Al substitution for Si at the Si-terminated NiSi2(111) ∥ Ti-terminated TiN(111) CSL interface, interfacial solute density of one atom per 0.88 nm², 7:12 surface cells in coincidence at 10.9°, TiN side strained by -2.8% and -2.8% / r2SCAN (remark: not checked against measurements; an idealized interface, with no sites tried inside the TiN) / solute segregation energy to the energetically preferred site from a substitutional site in bulk NiSi2 (negative if bound): 0.24 eV